Computed values

At the r²SCAN+rVV10 level, MgY<sub>2</sub>CBr<sub>4</sub> (space group R-3m, No. 166) (temperature: 300) shows a lattice thermal conductivity in r2SCAN with dispersion forces at 300 K in the best direction of 7.4 W/(m K) and a mean lattice thermal conductivity with one isotope of each element at 300 K by the Boltzmann equation in r2SCAN of 5.19 W/(m K).